Calculated properties

Formula	Symmetry	System	Functional	Remark	Result
Sn5S6Se4	-	As_{S} center (site 2 of 3) in a sheet, 1 out of 12	EV93	doubtful	net spin magnetisation per cell 0.333 Bohr magnetons; maximum local spin moment 0.065 Bohr magnetons
UOSe	P4/nmm	Cl_{Se} center, dopant: Cl, 25%	DFT-HSE06	-	net spin magnetisation per cell 8.899 Bohr magnetons; maximum local spin moment 2.289 Bohr magnetons
HfRhGe	P-62m	-	PBEsol+DMFT	-	largest screened d-shell local moment in the paramagnetic phase 0.088 Bohr magnetons; largest instantaneous d-electron local moment 1.224 Bohr magnetons; quasi-particle mass in units of the bare band mass 1.062
BaZn	Pm-3m	(110)-oriented surface, d_slab = 11.3 Å	DFT-r2SCAN	-	calculated E_gap 0.00 eV
NiAs-type ScTe	P63/mmc	(11-20) surface, 10.1 Å film	r²SCAN+SOC	-	work function φ 3.34 eV
Sr3Al11	C2/m	Ga substituting for Al (12-fold site), 1 in 22	DFT-r2SCAN	-	lattice parameter a 13.90 angstrom; lattice parameter b 10.38 angstrom; c lattice constant 4.470 angstrom; average distance from the dopant site to its 12 nearest neighbors 3.157 angstrom; relative change in volume per atom 0.174 %
ScPt7	Fm-3m	-	rMS-RPBEl	-	density of electronic states g(E) within roughly 0.4 eV on either side of the Fermi level 0.943 states/eV per atom
Zr2N	P-3m1	(10-10)-oriented surface, d_slab = 5.6 Å	DFT-r2SCAN	-	density of electronic states g(E) within roughly 0.2 eV on either side of the Fermi level 1.188 states/eV per atom
Pt3Ni2Al	Cmmm	-	DFT-r2SCAN	-	net spin moment 0.35 μ_B/atom
Ga2Se5	C2/m	-	r²SCAN+D3(BJ)	-	me* 0.23 mₑ
MoGaO4	I4_1md	-	DFT-r2SCAN	-	volume 10.7 Å3/atom
Ti3Co2Cu	P4/mmm	(110)-oriented surface, d_slab = 8.3 Å	EAM (force field)	-	surface energy γ 1.67 J/m²
Ga6TeSe2S3	P3m1	Si_{Ga} center (site 5 of 6), dopant: Si, 5.56%	SOGGA11	doubtful	net spin magnetisation per cell 0.000 Bohr magnetons; maximum local spin moment 0.000 Bohr magnetons
MgZn5Se2Te4	P3m1	-	GW (G0W0 from r²SCAN)	-	calculated max. energy gap near EF 2.014 eV; calculated electronic gap between occupied and empty levels 2.014 eV
Ta2Fe3Ga	P6_3/mmc	(10-10)-oriented surface, d_slab = 12.5 Å	DFT-r2SCAN	-	work function φ 4.37 eV
Ba3LaAg4	P4/mmm	-	MACE-MPA-0 (machine-learned potential)	-	bulk modulus K 25 GPa
WZnAl2	I-4m2	(100)-oriented surface, d_slab = 7.4 Å	DFT (LDA)	-	work function φ 4.53 eV
Y5RhPd4	P4/mmm	-	r²SCAN+rVV10	-	density of electronic states g(E) within roughly 0.2 eV on either side of the Fermi level 0.548 states/eV per atom
BaRhCu2	-	(11-20) surface slab, thickness t ≈ 8 Å (ordered-cell indices), Ni substitution at the outermost Cu sites	DFT-HSE06	-	calculated E_gap 0.00 eV
SrCa2O3	P-3m1	-	DFT (LDA)	-	me* 0.54 mₑ
In4PAs3	Cm	(010)-oriented surface, d_slab = 10.7 Å	rMS-RPBEl	-	electron affinity (EA) 3.92 eV
TaTi2Ni3Al18	C2	-	SevenNet-l3i5 (machine-learned potential)	doubtful: it relaxed to a cell whose proportions differ from the given one's by over 8%	formation energy -0.31 eV per atom
D022 VPd3	-	Fe_{Pd} center (site 2 of 2), 1 out of 24	DFT-PBEsol	doubtful	substitution energy E_sub 0.56 eV
Sr2RuPt3Ge4	P-4m2	Ni substituting for Pt (4-fold site), 1 in 9	r²SCAN+rVV10	doubtful: it includes the strain energy of another functional's geometry	substitution energy E_sub 1.14 eV